First-principles data

According to PBEsol, Au2InSi3 (space group P-4m2) (remark: without LO-TO splitting) has a maximum zone-center phonon frequency (no LO-TO splitting) of 289 cm^-1.
According to PET-OMat-S (machine-learned potential), BaAgIn6 (space group P4/mmm) (remark: without LO-TO splitting) has a maximum zone-center phonon frequency (no LO-TO splitting) of 159 cm^-1.